Compound  Space group  Case  Method  Result
Mg3N2  R-3c  (10-11) surface, ending in half a plane of Mg over N, Mg and Mg  r²SCAN  surface relaxation Δz of the outer Mg atoms (relative to the slab center, outward positive) -0.34 Å
Ba3P4  Fdd2  (010) surface, ending in BaP over BaP2  r²SCAN+rVV10  surface relaxation Δz of the outer P atoms (relative to the slab center, outward positive) -0.04 Å; surface relaxation Δz of the outer Ba atoms (relative to the slab center, outward positive) 0.02 Å